{"formula": "C₉H₂₁O₄P", "sg": "P6₃", "xc": "r²SCAN+rVV10", "calculated bandgap [eV]": 6.0}
{"formula": "Ba₂BiCu₂S₅", "sg": "C2/m", "xc": "DFT (r2SCAN)", "density of states at the Fermi level with spin-orbit coupling [per eV per atom]": 0.45}
{"formula": "CaCo₂BP", "sg": "I4mm", "xc": "DFT (r2SCAN)", "elastic modulus c11 [GPa]": 284, "elastic modulus c12 [GPa]": 80.6, "elastic modulus c13 [GPa]": 55.6, "elastic modulus c33 [GPa]": 106, "elastic modulus c44 [GPa]": 69.0, "elastic modulus c66 [GPa]": 134}
{"formula": "Pd₂NbIn", "sg": "P4/mmm", "xc": "DFT (r2SCAN)", "R(450 nm) [%]": 46, "R(550 nm) [%]": 47, "R(633 nm) [%]": 57, "R(650 nm) [%]": 58}